{"formula": "Na3As-type K3As", "sg": "P63/mmc", "xc": "r2SCAN50", "calculated band gap [eV]": 2.50}